First-principles data

r2SCAN predicts that PtAl₂ (Fm3̄m) (fluorite, under uniaxial compressive stress in the [110] direction) (remark: past the first instability in r2SCAN) has a change in volume when compressed to 6% strain of -1.1 %, a change in volume when compressed to 7% strain of -1.3 %, a change in volume when compressed to 7.5% strain of -1.3 % and a change in volume when compressed to 8% strain of -1.4 %.

r2SCAN gives HfC (Fm3̄m) (tensile loading in the [111] direction, uniaxial stress state) a volume change at 15% tensile strain of 10.4 %.

r2SCAN gives GaP (F4̄3m) ((111)[11̄0] shear loading, all other σij = 0) a volumetric strain at a shear strain of 21% of -0.8 %, a volumetric strain at a shear strain of 24.5% of -1.2 %, a volumetric strain at a shear strain of 28% of -1.8 %, a volumetric strain at a shear strain of 31.5% of -2.5 %, a volumetric strain at a shear strain of 35% of -3.4 % and a volumetric strain at a shear strain of 38.5% of -4.3 %.

r2SCAN+rVV10 gives ZrS₂ (P3̄m1) (1T phase, slip plane (0001), shear direction [21̄1̄0], remaining stresses relaxed to zero) (remark: the indices depend on the axes' setting, which may be turned 180° about c from the usual one) a volumetric strain at a shear strain of 9.6% of 1.5 %, a volumetric strain at a shear strain of 10.5% of 1.7 % and a volumetric strain at a shear strain of 14% of 2.3 %.

r2SCAN predicts that ZrN (Fm3̄m) (under [110] uniaxial compressive stress) has a change in volume when compressed to 12% strain of -6.1 %, a change in volume when compressed to 14% strain of -7.2 %, a change in volume when compressed to 16% strain of -8.3 %, a change in volume when compressed to 18% strain of -9.2 % and a change in volume when compressed to 20% strain of -10.4 %.

r2SCAN predicts that ZrO₂ (P2₁/c) (baddeleyite cell with a < b < c and β = 99°, tensile strain along [100] under uniaxial-stress conditions) has a volume change at 1% tensile strain of 0.5 %, a volume change at 2.5% tensile strain of 1.2 %, a volume change at 5% tensile strain of 2.3 %, a volume change at 7.5% tensile strain of 3.4 %, a volume change at 8.8% tensile strain of 3.9 % and a volume change at 10% tensile strain of 4.5 %.

r2SCAN gives Ru₂Al₃ (I4/mmm) (Os₂Al₃ structure, under uniaxial tensile stress along [110]) (remark: past the first instability in r2SCAN) a volume change at 10% tensile strain of 6.1 %, a volume change at 12.5% tensile strain of 7.8 %, a volume change at 15% tensile strain of 9.7 %, a volume change at 17.5% tensile strain of 11.5 %, a volume change at 20% tensile strain of 13.4 % and a volume change at 22.5% tensile strain of 15.4 %.

r2SCAN+rVV10 gives HfS₂ (P3̄m1) (1T phase, [0001] uniaxial tensile loading, remaining stresses relaxed to zero) a volume change at 12.5% tensile strain of 12.2 % and a volume change at 15% tensile strain of 14.7 %.

r2SCAN gives InP (P6₃mc) (wurtzite, (101̄0)[1̄21̄0] shear, all other stress components relaxed) a volumetric strain at a shear strain of 21% of -1.6 %, a volumetric strain at a shear strain of 24.5% of -2.3 %, a volumetric strain at a shear strain of 28% of -3.2 %, a volumetric strain at a shear strain of 31.5% of -4.2 % and a volumetric strain at a shear strain of 35% of -5.5 %.

PBEsol predicts that Ni (Fm3̄m) (tensile loading in the [211] direction, uniaxial stress state) (remark: past the first instability in PBEsol) has a volume change at 10% tensile strain of 4.6 %, a volume change at 12.5% tensile strain of 5.7 %, a volume change at 15% tensile strain of 6.8 %, a volume change at 17.5% tensile strain of 7.7 %, a volume change at 20% tensile strain of 8.5 % and a volume change at 22.5% tensile strain of 9.2 %.

r2SCAN gives Re (P6₃/mmc) ((101̄0)[1̄21̄0] shear loading, all other σij = 0) (remark: in r2SCAN the structure is unstable, or nearly so, even before it's strained) a volumetric strain at a shear strain of 1.4% of 0.0 %, a volumetric strain at a shear strain of 3.5% of 0.1 %, a volumetric strain at a shear strain of 7% of 0.2 %, a volumetric strain at a shear strain of 10.5% of 0.5 %, a volumetric strain at a shear strain of 12.2% of 0.6 % and a volumetric strain at a shear strain of 14% of 0.7 %.

r2SCAN gives ZnO (P6₃mc) (WZ structure, constant hydrostatic P = 4 GPa, tension ∥ [21̄1̄0], other σij relaxed, σ and ε referenced to the hydrostatic state at P) a volume change at 1% tensile strain of 0.2 %, a volume change at 2.5% tensile strain of 0.4 %, a volume change at 5% tensile strain of 0.6 %, a volume change at 7.5% tensile strain of 0.6 %, a volume change at 10% tensile strain of 0.3 % and a volume change at 12.5% tensile strain of -0.4 %.